DFT results

compound & symmetry & case & functional & result \\
\hline
Hf1 N3 Zr5 & C2/m, #12 & - & r2SCAN meta-GGA & atomic volume 16.3 A^3/atom \\
MgVSi2O6 & C2/c & - & r2SCAN+U & computed band gap 2.21 eV \\
La5 Sn3 & P6$_3$/mcm, #193 & - & r2SCAN+rVV10 & atomic volume 34.2 A^3/atom \\
stannite Cu2HgGeTe4 & I-42m & compare: mixture & PBEsol against the same mixture relaxed again & PBEsol decomposition energy ΔE$_{decomp}$ (compound minus competing-phase mixture) 7 meV per atom \\
TcSi23O48 & P1 & - & r2SCAN meta-GGA & computed band gap 1.46 eV \\
antifluorite Rh$_2$As & - & (1 1 1) surface plane & PET-MAD & E$_{ads}$(CO, molecular) (MLIP energies and geometries) -1.83 eV \\
ErNiGe & Pnma & - & r2SCAN meta-GGA & E$_f$ -0.86 eV per atom \\
delafossite LuAgO$_2$ & - & (01-12) surface plane & the study of adsorption in HSE06+D4 (starting from r2SCAN's structures) & E$_{ads}$ of CO (HSE06+D4) -0.41 eV \\
PtTl & P6/mmm & - & r2SCAN meta-GGA & bulk modulus 113 GPa \\
Cu1 Se1 Y2 & Cmcm, #63 & - & r2SCAN meta-GGA & modulus of rigidity 36 GPa; Young modulus 93 GPa \\
Ba2 O8 P2 Zn1 & C2/m, #12 & (0 0 1) surface plane & G0W0@r2SCAN, with the vacuum from r2SCAN & E$_{vac}$ − E$_{CBM}$ (G0W0, most stable face) 1.16 eV; ionisation potential of the most stable crystal face from one-shot GW 7.83 eV \\
Pd3Bi2Se2 & C2/m & - & r2SCAN meta-GGA & atomic volume 22.3 A^3/atom \\
O6 Rh1 Sm1 Sr3 & R-3c, #167 & - & r2SCAN meta-GGA & modulus of rigidity 63 GPa; Young modulus 160 GPa \\
Ga5 Mn1 V1 & Cmmm, #65 & - & r2SCAN meta-GGA & E$_f$ -0.21 eV per atom \\
PbTb2Te4 & P2/m & - & r2SCAN+rVV10 & atomic volume 35.5 A^3/atom \\
AgIn3Sb2Te2 & P-4m2 & - & HSE06+D3 & E$_f$ -0.20 eV per atom \\